First-principles data

crystal; space group; functional; remark; result
Mg3AgCu2; P4/mmm; MACE-MPA-0 (machine-learned potential); without LO-TO splitting; ω_max(Γ) 247 1/cm
Mn2IrAl; F-43m; SCAN+rVV10; -; magnetization M 2.00 μB per atom